Computed values

3C-SiC, Cl_C center, charge state +2, 1 unpaired electron, free-carrier scattering neglected, defect concentration 1 × 10²⁰ cm⁻³; HSE06 (partly with r²SCAN force constants) + T-matrix and Boltzmann transport (remark: the same calculation in r2SCAN missed its lab check on dopants that give free carriers; leaves out scattering by the defect's spin or reorientation; may not be converged in the phonon mesh; from a small supercell, whose images affect the defect strongly); lattice thermal conductivity at 300 K (with only the defect's mass change) 388 W/(m K)
an O vacancy with added H near the interface of amorphous Al2O3 on amorphous InGaZnO4, 1.2 Å into the amorphous Al2O3 from interface 1; r2SCAN (remark: one site in one model; the defect moves or rebonds away from this site; a lower structure may be missing; the passivant doesn't stay bonded at the defect; includes a wider rearrangement of the stack; its depth differs with its charge; not checked against measurements); binding energy (positive if bound) relative to a free H atom (charge +2 before and after) 1.23 eV
monoclinic HfO2 [P21/c], W on Hf's site next to a vacancy of O, charge 0, spin 1, on the O site with 4 Hf at a mean 2.20 Å, about C1 symmetry, nucleus: O with 2 Hf at 2.04 to 2.10 Å and 1 W at 2.06 Å, 2.06 Å from the atom with the most spin; HSE06; isotropic ¹⁷O hyperfine coupling a 1.56 MHz; axial ¹⁷O hyperfine coupling b (A∥ = a + 2b) -3.29 MHz; quadrupole coupling eQVzz/h of ¹⁷O -2.69 MHz; field-gradient asymmetry η 0.36; net spin on the atom (in its Voronoi cell) 0.093 electrons; net p spin on the atom (in its PAW sphere) 0.030 electrons
amorphous In-Zn-O with In:Zn = 2:1, O atom (bonded to 3 In at 2.06 to 2.09 Å), pristine structure from quench run 8; HSE06 on r²SCAN geometries (remark: such values missed their lab check; a learned potential made the glass); quadrupole coupling C_Q of ¹⁷O 5.51 MHz